Task: estimate the harmonic transition-state theory on RPBE//rev-vdW-DF2 result for the reaction HCOOH* → HCOO* + H* on Mo(110) precovered with 10.7 O per nm² (1.12 nm² cell) (remark: the layer has a lower arrangement that the search missed; counts from the reactant's rearranged layer; the top may be too high, as its layer is in a higher form than the reactant's; any barrier to entering the layer is left out).
Answer: log10 of the reaction probability per collision from the gas (300 °C, if the layer doesn't block it) -11.5